Calculated properties

Compound	Symmetry	Case	Theory	Work function Φ [eV]
lanthanum vanadium germanide LaVGe3	P63/mmc	(21-30) facet	r²SCAN+rVV10	4.12
potassium molybdenum nitride KMoN2	I-42d	(301) facet	r2SCAN	2.37
yttrium scandium palladium silicide Y2Sc3Pd4Si6	Immm	(141) facet	r2SCAN	3.79
zirconium tantalum carbide ZrTa2C	Cmmm	(041) facet	r²SCAN+rVV10	3.27
α-ThSi2	-	(103) facet	PBEsol	4.03
Y2Ru intermetallic	I4/mcm	(110) facet	r2SCAN	2.80
cerium antimonide CeSb2	Cmce	(001) facet	r²SCAN+rVV10	4.74
Hf2In intermetallic	I4/mcm	(101) facet	r²SCAN+rVV10	4.07
Nb2Mo intermetallic	I4/mmm	(102) facet	r2SCAN	4.17
ruthenium titanium germanide Ru2TiGe	Fm-3m	(311) facet	r²SCAN+rVV10	3.72
barium platinum germanide BaPtGe3	I4mm	(110) facet	r2SCAN	3.61
calcium titanium nitride CaTi2N3	P-3m1	(10-12) facet	r2SCAN	2.37
ThAl3 intermetallic	P63/mmc	(30-31) facet	r2SCAN	3.69
thulium aluminum silicide Tm2AlSi2	Immm	(011) facet	r2SCAN	3.94
Ta3Al	Pm-3n	(100) surface	r²SCAN+rVV10	4.08
Pd3Se2	R32	(10-11) surface	r²SCAN+rVV10	4.91